Relaxed structures from a DFT study of the reaction AsH2* + H* → AsH* + H2(g) (elimination from an adsorbed fragment; the group's H leaves with the other site's H) at two bonded surface atoms (Ge-AsH2 and Ge-H) on otherwise H-covered Si(110)

They can include metastable forms, forms that only their symmetry keeps from distorting, and reference structures, such as a clean host or a free molecule. Many lattices were held, and may come from another functional. Learned potentials proposed many of the starting structures, and made any amorphous part.

A slab (1 As, 2 Ge, 25 H and 58 Si atoms), relaxed in r2SCAN+rVV10 with the first 24 atoms held:
86
Lattice="11.5311 0 0 0 10.8716 0 0 0 25" pbc="T T F"
H 0 0.499 6
H 3.844 0.499 6
H 7.687 0.499 6
H 1.922 3.578 6
H 5.766 3.578 6
H 9.609 3.578 6
H 0 5.934 6
H 3.844 5.934 6
H 7.687 5.934 6
H 1.922 9.014 6
H 5.766 9.014 6
H 9.609 9.014 6
Si 0 1.359 7.217
Si 3.844 1.359 7.217
Si 7.687 1.359 7.217
Si 1.922 2.718 7.217
Si 5.766 2.718 7.217
Si 9.609 2.718 7.217
Si 0 6.795 7.217
Si 3.844 6.795 7.217
Si 7.687 6.795 7.217
Si 1.922 8.154 7.217
Si 5.766 8.154 7.217
Si 9.609 8.154 7.217
Si 0.001 0 9.127
Si 3.846 0.002 9.129
Si 7.686 0.001 9.13
Si 1.925 4.077 9.128
Si 5.766 4.074 9.137
Si 9.608 4.077 9.126
Si 0 5.428 9.123
Si 3.846 5.433 9.128
Si 7.687 5.432 9.126
Si 1.923 9.515 9.127
Si 5.766 9.513 9.128
Si 9.609 9.517 9.125
Si 0.003 1.366 11.041
Si 3.847 1.36 11.05
Si 7.687 1.364 11.048
Si 1.926 2.72 11.047
Si 9.61 2.72 11.044
Si 3.845 6.792 11.045
Si 7.692 6.794 11.04
Si 11.529 6.786 11.037
Si 1.917 8.142 11.033
Si 5.769 8.147 11.042
Si 9.614 8.15 11.034
Si 5.767 2.724 11.071
Si 1.913 9.5 12.945
Si 9.621 9.515 12.945
Si 3.838 10.838 12.939
Si 0.006 0.006 12.954
Si 1.924 4.08 12.967
Si 5.773 4.099 12.992
Si 9.611 4.077 12.964
Si 0.001 5.437 12.961
Si 3.845 5.442 12.971
Si 7.697 5.448 12.967
Si 5.771 9.503 12.959
Si 7.694 10.861 12.952
Ge 3.815 1.32 14.893
Si 7.729 1.331 14.872
Si 0 1.365 14.871
Si 1.899 2.722 14.88
Ge 5.794 2.703 14.942
Si 9.617 2.704 14.869
Si 0.002 6.809 14.868
Si 3.842 6.821 14.871
Si 7.711 6.827 14.867
Si 5.775 8.148 14.878
Si 1.919 8.154 14.863
Si 9.626 8.167 14.859
H 3.806 0.429 16.149
H 0.002 0.492 16.084
H 7.739 0.461 16.088
H 1.894 3.593 16.095
H 9.605 3.57 16.088
H 11.527 5.941 16.085
H 3.818 5.954 16.088
H 7.75 5.965 16.084
H 1.912 9.035 16.07
H 5.772 9.029 16.085
H 9.631 9.043 16.069
As 5.829 3.861 17.109
H 4.317 3.754 17.245
H 6.01 2.514 17.802

A slab (1 As, 2 Ge, 25 H and 58 Si atoms), relaxed in r2SCAN+rVV10 with the first 24 atoms held:
86
Lattice="11.5311 0 0 0 10.8716 0 0 0 25" pbc="T T F"
H 0 0.499 6
H 3.844 0.499 6
H 7.687 0.499 6
H 1.922 3.578 6
H 5.766 3.578 6
H 9.609 3.578 6
H 0 5.934 6
H 3.844 5.934 6
H 7.687 5.934 6
H 1.922 9.014 6
H 5.766 9.014 6
H 9.609 9.014 6
Si 0 1.359 7.217
Si 3.844 1.359 7.217
Si 7.687 1.359 7.217
Si 1.922 2.718 7.217
Si 5.766 2.718 7.217
Si 9.609 2.718 7.217
Si 0 6.795 7.217
Si 3.844 6.795 7.217
Si 7.687 6.795 7.217
Si 1.922 8.154 7.217
Si 5.766 8.154 7.217
Si 9.609 8.154 7.217
Si 0 -0.001 9.127
Si 3.846 0.002 9.129
Si 7.686 0.001 9.13
Si 1.923 4.077 9.127
Si 5.765 4.075 9.135
Si 9.607 4.077 9.126
Si -0.001 5.428 9.123
Si 3.844 5.432 9.127
Si 7.687 5.432 9.126
Si 1.922 9.515 9.126
Si 5.765 9.513 9.128
Si 9.609 9.515 9.126
Si 3.845 1.364 11.046
Si 7.686 1.361 11.049
Si 11.528 1.366 11.039
Si 1.921 2.719 11.045
Si 9.606 2.72 11.044
Si 3.843 6.792 11.042
Si 7.689 6.795 11.039
Si 11.53 6.785 11.038
Si 1.917 8.143 11.033
Si 5.765 8.147 11.041
Si 9.614 8.146 11.034
Si 5.766 2.723 11.067
Si 1.909 9.51 12.94
Si 9.619 9.508 12.945
Si 3.838 10.846 12.937
Si 7.694 10.852 12.95
Si -0.001 0.006 12.951
Si 1.919 4.079 12.964
Si 5.767 4.101 12.985
Si 9.607 4.074 12.965
Si 3.836 5.445 12.97
Si 7.693 5.445 12.964
Si 11.527 5.436 12.964
Si 5.766 9.502 12.958
Ge 3.816 1.335 14.889
Si 7.728 1.317 14.871
Si 11.528 1.362 14.869
Si 1.893 2.725 14.88
Ge 5.808 2.704 14.932
Si 9.612 2.698 14.869
Si 3.821 6.825 14.869
Si 7.694 6.824 14.865
Si 11.528 6.808 14.869
Si 5.758 8.146 14.877
Si 1.906 8.166 14.857
Si 9.616 8.158 14.86
H 3.814 0.437 16.14
H -0.001 0.488 16.082
H 7.73 0.455 16.091
H 1.898 3.597 16.093
H 9.611 3.565 16.088
H 11.529 5.941 16.086
H 3.777 5.964 16.086
H 7.728 5.955 16.079
H 1.904 9.045 16.065
H 5.761 9.028 16.083
H 9.615 9.034 16.071
As 5.77 3.875 17.092
H 7.276 3.726 17.262
H 5.528 2.539 17.787

A slab (1 As, 2 Ge, 25 H and 58 Si atoms), relaxed in r2SCAN+rVV10 with the first 24 atoms held:
86
Lattice="11.5311 0 0 0 10.8716 0 0 0 25" pbc="T T F"
H 0 0.499 6
H 3.844 0.499 6
H 7.687 0.499 6
H 1.922 3.578 6
H 5.766 3.578 6
H 9.609 3.578 6
H 0 5.934 6
H 3.844 5.934 6
H 7.687 5.934 6
H 1.922 9.014 6
H 5.766 9.014 6
H 9.609 9.014 6
Si 0 1.359 7.217
Si 3.844 1.359 7.217
Si 7.687 1.359 7.217
Si 1.922 2.718 7.217
Si 5.766 2.718 7.217
Si 9.609 2.718 7.217
Si 0 6.795 7.217
Si 3.844 6.795 7.217
Si 7.687 6.795 7.217
Si 1.922 8.154 7.217
Si 5.766 8.154 7.217
Si 9.609 8.154 7.217
Si 0.001 0 9.127
Si 3.846 0.001 9.124
Si 7.685 0.002 9.131
Si 1.924 4.077 9.129
Si 5.766 4.075 9.135
Si 9.607 4.078 9.126
Si 0 5.431 9.125
Si 3.845 5.434 9.129
Si 7.686 5.434 9.128
Si 1.924 9.515 9.126
Si 5.765 9.513 9.129
Si 9.608 9.517 9.125
Si -0.001 1.368 11.038
Si 3.845 1.363 11.04
Si 9.606 2.722 11.044
Si -0.001 6.793 11.037
Si 3.845 6.792 11.047
Si 7.687 6.795 11.043
Si 1.92 8.149 11.037
Si 5.766 8.151 11.047
Si 9.611 8.151 11.036
Si 7.686 1.362 11.05
Si 1.924 2.72 11.05
Si 5.764 2.72 11.064
Si 1.916 9.518 12.944
Si 9.619 9.516 12.945
Si 3.844 10.858 12.946
Si 0.003 0.01 12.951
Si 1.915 4.082 12.967
Si 5.759 4.089 12.982
Si 9.607 4.079 12.964
Si 3.837 5.439 12.976
Si 7.687 5.442 12.97
Si 11.525 5.443 12.96
Si 5.767 9.507 12.966
Si 7.692 10.862 12.959
Ge 3.824 1.347 14.902
Si 7.738 1.33 14.881
Si 0.002 1.365 14.868
Si 1.898 2.725 14.889
Si 9.622 2.707 14.869
Si -0.001 6.814 14.867
Si 3.826 6.824 14.872
Si 7.698 6.825 14.868
Si 5.762 8.147 14.884
Si 1.912 8.168 14.857
Si 9.618 8.164 14.858
Ge 5.824 2.727 14.981
H 7.752 0.462 16.096
H 11.527 0.49 16.078
H 1.893 3.604 16.097
H 9.625 3.577 16.084
H 11.529 5.945 16.083
H 3.777 5.961 16.089
H 7.734 5.955 16.088
H 1.914 9.048 16.066
H 5.758 9.032 16.09
H 9.62 9.04 16.068
As 5.86 4.084 16.984
H 7.265 3.585 17.321
H 4.994 0.512 17.843
H 5.286 1.08 18.231

A slab (1 As, 2 Ge, 23 H and 58 Si atoms), relaxed in r2SCAN+rVV10 with the first 24 atoms held:
84
Lattice="11.5311 0 0 0 10.8716 0 0 0 25" pbc="T T F"
H 0 0.499 6
H 3.844 0.499 6
H 7.687 0.499 6
H 1.922 3.578 6
H 5.766 3.578 6
H 9.609 3.578 6
H 0 5.934 6
H 3.844 5.934 6
H 7.687 5.934 6
H 1.922 9.014 6
H 5.766 9.014 6
H 9.609 9.014 6
Si 0 1.359 7.217
Si 3.844 1.359 7.217
Si 7.687 1.359 7.217
Si 1.922 2.718 7.217
Si 5.766 2.718 7.217
Si 9.609 2.718 7.217
Si 0 6.795 7.217
Si 3.844 6.795 7.217
Si 7.687 6.795 7.217
Si 1.922 8.154 7.217
Si 5.766 8.154 7.217
Si 9.609 8.154 7.217
Si 0 0 9.127
Si 3.845 0 9.126
Si 7.685 0.001 9.129
Si 1.924 4.076 9.13
Si 5.765 4.075 9.135
Si 9.607 4.078 9.126
Si 0 5.43 9.124
Si 3.844 5.433 9.129
Si 7.686 5.433 9.127
Si 1.923 9.515 9.126
Si 5.765 9.513 9.129
Si 9.608 9.517 9.125
Si 3.844 1.36 11.045
Si 7.686 1.361 11.049
Si 11.53 1.366 11.04
Si 9.607 2.72 11.043
Si 3.843 6.792 11.046
Si 7.688 6.796 11.04
Si 11.529 6.793 11.035
Si 1.919 8.148 11.036
Si 5.766 8.15 11.045
Si 9.612 8.151 11.034
Si 1.923 2.718 11.051
Si 5.764 2.718 11.063
Si 1.914 9.514 12.946
Si 9.618 9.512 12.947
Si 0.002 0.007 12.953
Si 1.915 4.082 12.967
Si 5.762 4.096 12.976
Si 9.607 4.08 12.961
Si 3.836 5.44 12.974
Si 7.689 5.445 12.965
Si 11.525 5.443 12.959
Si 5.767 9.505 12.964
Si 3.843 10.853 12.951
Si 7.693 10.859 12.956
Si 7.736 1.33 14.874
Ge 3.821 1.352 14.898
Si 11.529 1.365 14.869
Si 1.892 2.725 14.889
Si 9.619 2.707 14.865
Si 3.826 6.823 14.872
Si 7.694 6.82 14.868
Si 11.529 6.811 14.867
Si 5.761 8.146 14.881
Si 1.91 8.165 14.859
Si 9.615 8.159 14.861
Ge 5.822 2.726 14.964
H 7.749 0.464 16.091
H 11.52 0.491 16.081
H 1.887 3.603 16.098
H 9.618 3.574 16.083
H 7.723 5.948 16.085
H 11.53 5.94 16.082
H 3.783 5.96 16.089
H 1.91 9.045 16.068
H 5.761 9.03 16.087
H 9.616 9.036 16.072
As 5.829 4.025 17.007
H 7.263 3.588 17.307

A slab (1 As, 2 Ge, 23 H and 58 Si atoms), relaxed in r2SCAN+rVV10 with the first 24 atoms held:
84
Lattice="11.5311 0 0 0 10.8716 0 0 0 25" pbc="T T F"
H 0 0.499 6
H 3.844 0.499 6
H 7.687 0.499 6
H 1.922 3.578 6
H 5.766 3.578 6
H 9.609 3.578 6
H 0 5.934 6
H 3.844 5.934 6
H 7.687 5.934 6
H 1.922 9.014 6
H 5.766 9.014 6
H 9.609 9.014 6
Si 0 1.359 7.217
Si 3.844 1.359 7.217
Si 7.687 1.359 7.217
Si 1.922 2.718 7.217
Si 5.766 2.718 7.217
Si 9.609 2.718 7.217
Si 0 6.795 7.217
Si 3.844 6.795 7.217
Si 7.687 6.795 7.217
Si 1.922 8.154 7.217
Si 5.766 8.154 7.217
Si 9.609 8.154 7.217
Si 0.001 0.003 9.125
Si 3.846 0.012 9.148
Si 7.68 0.007 9.125
Si 1.93 4.07 9.124
Si 5.764 4.064 9.149
Si 9.608 4.073 9.125
Si 0.002 5.419 9.116
Si 3.848 5.429 9.126
Si 7.685 5.427 9.126
Si 1.924 9.522 9.125
Si 5.762 9.52 9.126
Si 9.606 9.528 9.117
Si 0.002 1.359 11.043
Si 7.683 1.365 11.043
Si 1.926 2.713 11.042
Si 9.609 2.716 11.042
Si 3.843 6.802 11.03
Si 7.699 6.805 11.027
Si 11.521 6.792 11.011
Si 1.91 8.139 11.022
Si 5.77 8.147 11.031
Si 9.619 8.156 11.014
Si 3.848 1.348 11.105
Si 5.762 2.73 11.108
Si 1.892 4.123 12.916
Si 11.504 5.461 12.937
Si 9.637 9.49 12.939
Si 7.719 10.832 12.92
Si 9.598 4.083 12.954
Si 5.762 4.175 12.995
Si 3.817 5.474 12.964
Si 7.703 5.479 12.961
Si 1.902 9.462 12.957
Si 5.8 9.472 12.966
Si 3.846 10.759 12.98
Si 0.013 10.868 12.958
Si 7.736 1.305 14.813
Ge 3.776 1.371 14.821
Ge 5.814 2.674 14.824
Si 9.607 2.699 14.85
Si 1.883 2.777 14.804
Si 0.009 1.386 14.853
Si 3.837 6.813 14.889
Si 7.706 6.812 14.89
Si 11.521 6.791 14.872
Si 1.905 8.134 14.889
Si 5.775 8.134 14.891
Si 9.621 8.157 14.872
H 7.732 0.444 16.032
H 1.917 3.626 16.033
H 0.043 0.537 16.082
H 9.571 3.549 16.078
H 3.844 5.91 16.082
H 7.723 5.909 16.082
H 11.503 5.892 16.066
H 1.889 9.039 16.079
H 5.769 9.038 16.083
H 9.638 9.054 16.067
As 4.691 2.14 16.98
H 5.743 1.055 17.187
